First-principles data

manganese niobium sulfide Mn2NbS4 [C2/m]
functional: TM
net magnetic moment: 0.67 μB per atom